Simulation summary

Formula & Method & Remark & Energy of the substitutional V above the most stable state of V there [eV] & Energy of the pair of substitutional V and a vacancy on Ru sites above the most stable state of V there [eV] \\
\hline
V diffusion in bulk hcp Ru & r²SCAN & this method missed its lab check & 0.00 & 2.81 \\